| compound | system | theory | remark | shortest vacancy–Zr distance after geometry optimization [angstrom] | shortest vacancy–O distance after geometry optimization [angstrom] | shortest vacancy–Hf distance after geometry optimization [angstrom] | shortest vacancy–Au distance after geometry optimization [angstrom] | equilibrium distance from the moved O to the nearest Au [angstrom] |
|---|---|---|---|---|---|---|---|---|
| Au/o-Hf$_{0.5}$Zr$_{0.5}$O$_2$/Au stack in short circuit ((001)-oriented Pca2_1 film, (111)-oriented metal) | 8 cation planes thick, ordered alloy, fcc Au strained to fit the film, abrupt single-domain model, polarization counted from cubic fluorite, polarized from bottom to top, with one O moved from the film's outermost layer into the electrode at the top interface, one per 79 Å², neutral cell | r2SCAN+rVV10 | not checked against measurements; an electrode reconstructed; the defect may be spread over several sites | 2.09 | 1.76 | 1.99 | 2.26 | 2.11 |